Simulation summary

r2SCAN+rVV10 gives NbBaNaSe₄ (P2₁/m) an electron mass (along b) of 0.60 m_e, an electron mass (at 15° from c) of 0.93 m_e and an electron mass (at 15° from the normal to the bc plane) of 3.4 m_e.

DFT (r2SCAN) gives filled skutterudite Ru₄BaP₁₂ an interband ε2 (0.5 eV) of 26, an interband ε2 (0.75 eV) of 23, an interband ε2 (1 eV) of 14, an interband ε2 (1.25 eV) of 8.5, an interband ε2 (1.5 eV) of 6.9 and an interband ε2 (2 eV) of 3.6.

DFT (r2SCAN) predicts that Ti6C4As (Cmcm) has a states at the Fermi level of 0.22 per eV per atom.

DFT (r2SCAN) predicts that AlAu₂Y₂ (P4/mbm) has a mean Bader basin volume (Y) of 15.4 Å³, a mean Bader basin volume (Au) of 29.6 Å³ and a mean Bader basin volume (Al) of 22.7 Å³.

DFT (r2SCAN) predicts that La2Ni5Zn2 (R-3m) has a permittivity at 633 nm (ε1) of -7.7 and a permittivity at 633 nm (ε2) of 21.

DFT (r2SCAN) gives SnIr₄Sr₂Ge₃ (P4̄m2) a shear modulus of 47.0 GPa, a Young's modulus of 126 GPa, a Poisson ratio of 0.34, a density of 10.9 g/cm³, a hydrostatic bulk modulus of 132 GPa and a universal anisotropy index of 0.21.

DFT (r2SCAN) gives Pu₂BiBa₃O₉ (P3̄m1) an electron density of states mass of 14 m_e, an effective density of conduction states at 300 K of 1.3e+21 per cm³, a distance to the next conduction band of its spin of 0.63 eV, a distance to the conduction bottom of the other spin of 0.79 eV, a hole mass of 11 m_e and a hole density of states mass of 7.5 m_e.

DFT (r2SCAN) predicts that AlGaNi₂Fe₂Ti₂ (P4̄m2) has a unscreened plasma energy of free electrons of 3.41 eV, a lowest plasmon of 16.43 eV, a sunlight absorbed by an opaque piece of 47 %, a daylight through a 10 nm film of 21 %, a width of hyperbolic range of 0.00 eV and a mean interband ε2 from 800 to 2500 nm of 28.